compound	system	theory	remark	result
SiCl3CH3* dissociation to SiCl2CH3* + Cl* on Ni-terminated δ-Ni2Si(100) (cell axes ordered b < a < c)	-	rev-vdW-DF2	not checked against measurements	reaction energy (each species adsorbed separately) -0.98 eV
amorphous SiO2 network	reaction Si-O + H2S → Si-SH + H-O of one molecule with one Si-O bond, for one 1.64 Å Si–O bond chosen for its low-energy transition state, attacked Si coordinated by 4 O, leaving O by 2 Si, Si–O–Si angle 128°	rev-vdW-DF2 on r2SCAN+rVV10 geometries	the same calculation in r2SCAN+rVV10 missed its lab check on reaction energies; a learned potential made the glass	reaction energy (from the free gas and the empty glass, negative if favourable) 0.26 eV
organosilicate glass (SiCOH) with CH2 as a quarter of its bridges (modelled as Si32C16O48H32)	reaction Si-O + H2O → Si-OH + H-O of one molecule with one Si-O bond, lowest found in a search over such bonds	PBE0-D3(BJ) on r2SCAN+rVV10 geometries	the same calculation in r2SCAN+rVV10 missed its lab check on reaction energies; the glass is a bond-switching model	reaction energy (from the free gas and the empty glass, negative if favourable) -0.34 eV
the reaction CH3CC* → CH2CC* + H* on Al/Ir-terminated IrAl(110)	-	rev-vdW-DF2	not checked against measurements	reaction energy (each species adsorbed separately) 0.10 eV